First-principles data

| crystal | case | theory | magnetic moment within the S's atomic spheres (at 9.22 fs) [μB] | magnetic moment within the S's atomic spheres (at 20.33 fs) [μB] | magnetic moment within the S's atomic spheres (at 35.26 fs) [μB] | magnetic moment within the S's atomic spheres (at 52.57 fs) [μB] | magnetic moment within the S's atomic spheres (at 77.73 fs) [μB] | magnetic moment within the S's atomic spheres (at 111.7 fs) [μB] |
|---|---|---|---|---|---|---|---|---|
| initially clean Mo(100) surface with S at a coverage of 10.1 × 10¹⁴ cm⁻² | recoil ejection of S from the surface, PKA: outermost S with 4 S–Mo bonds to the surface, E<sub>PKA</sub> = 5.7 eV, direction: outward normal, cell: 0.79 nm², temperature: 0 K, one trajectory | r2SCAN molecular dynamics | 0.00 | 0.00 | 0.00 | 0.79 | 0.93 | 0.97 |